Computed values

Compound; Symmetry; Theory; Result
hafnium selenide Hf3Se2; I4/mmm; HSE06; computed bandgap energy 0.0 eV
intermetallic Rh4AgIn5; P4/mmm; r2SCAN; compression modulus 136 GPa
scandium nickel boride Sc3NiB7; Cmcm; r2SCAN; "C_abs/V of a small sphere in water (400–700 nm) 15 μm²/μm³; C_abs/V of a small sphere in water (700–1350 nm) 8.5 μm²/μm³"
intermetallic YNbNi; Pmmn; r2SCAN; "interband contribution to ε2 at 0.5 eV 70; interband contribution to ε2 at 0.75 eV 55; interband contribution to ε2 at 1 eV 60; interband contribution to ε2 at 1.25 eV 44; interband contribution to ε2 at 1.5 eV 33; interband contribution to ε2 at 2 eV 22"
hafnium ruthenium nitride Hf6RuN; P-1; r2SCAN; "plasma frequency ωp 2.55 eV; rms electron group velocity at EF 3.23 ×10⁵ m/s; ρλ 26.0 ×10⁻¹⁶ Ω m²; ħω_p,min 2.19 eV; ħω_p (max) 3.03 eV; ρ0λ along the best axis 18.4 ×10⁻¹⁶ Ω m²"
intermetallic LaCo5Zn7; Imm2; r2SCAN; "magnetisation μ0M 0.45 T; spin polarization at EF 9 %"
intermetallic LaZn2Sn2; Cmcm; r2SCAN; total DOS at the Fermi energy calculated with SOC 0.31 per eV per atom
intermetallic YPd2In; P63/mmc; r2SCAN; "interband contribution to ε2 at 3 eV 8.8; interband contribution to ε2 at 5 eV 7.1"